Computed values

Calculations on Sr2HfBiO6 (P21/c, no. 14) with r2SCAN meta-GGA yield a lattice constant a of 5.862 Å, a lattice constant b of 5.968 Å, a lattice constant c of 10.18 Å, a density of 7.501 g/cm³, a mean distance to the nearest neighbour of 2.177 Å and a β of the conventional cell of 125.1 °. With r2SCAN meta-GGA, we obtain for L21 Ni2CuSn a lattice constant a of 5.922 Å, a density of 9.583 g/cm³ and a mean distance to the nearest neighbour of 2.564 Å. When it is measured, a = 5.934 Å (D0_3).